Simulation summary

V3GeC (Cmcm, no. 63), (010) slab, Ge termination above Ge | r2SCAN | work function: 5.0 eV
SrSn4 (Cmcm, no. 63), (010) slab, a half-occupied layer of Sn termination above Sn | r2SCAN | work function: 3.7 eV
Y5Hf3N8 (R-3m, no. 166), (01-12) slab, Y2Hf2N4 termination above 2 N | r2SCAN | work function: 1.8 eV
simple cubic elemental bismuth (Pm-3m, no. 221), (111) slab, Bi termination above Bi | r²SCAN+rVV10 | work function: 4.2 eV [expt.: Bi (R-3m): work function = 4.23 eV ((111) face)]
Hf3NbC4 (R-3m, no. 166), (01-12) slab, a half-occupied layer of C termination above a half-occupied layer of Hf, a half-occupied layer of C and HfNb | r2SCAN | work function: 4.7 eV
LaIr3 (R-3m, no. 166), (10-11) slab, Ir termination above La | r2SCAN | work function: 3.4 eV
half-Heusler MgCuSn, (111) slab, Mg termination above Cu | r2SCAN | work function: 2.9 eV
Ca19In8N7 (Fm-3m, no. 225), (110) slab, 3 Ca (out of Ca7N2) termination above Ca4N2 (out of Ca7N2) and 2 In | r2SCAN | work function: 3.2 eV
Sc3IrO (Cmcm, no. 63), (130) slab, Ir termination above Sc | r2SCAN | work function: 3.6 eV
Ba4SrCa4 (I4/mmm, no. 139), (100) slab, Ba termination above 2 Ca | r2SCAN | work function: 2.6 eV
ZrCu (Cm, no. 8), (010) slab, Zr2Cu2 termination above Zr | r2SCAN | work function: 3.8 eV
Sr2Au4GaSi3 (P-4m2, no. 115), (001) slab, a half-occupied layer of Au termination above GaSi | r2SCAN | work function: 4.7 eV
FeRh4Ge2 (R-3m, no. 166), (01-12) slab, a half-occupied layer of Fe termination above 2 Rh | r2SCAN | work function: 4.2 eV
Nb2RuPtSn2 (I-42d, no. 122), (101) slab, Pt termination above NbSn and Ru | r2SCAN | work function: 4.4 eV
cubic lanthanum titanium trioxide, (210) slab, TiO (out of TiO2) termination above LaO | r2SCAN | work function: 2.8 eV
orthorhombic cobalt monophosphide, (101) slab, P termination above P and 2 Co | r2SCAN | work function: 5.4 eV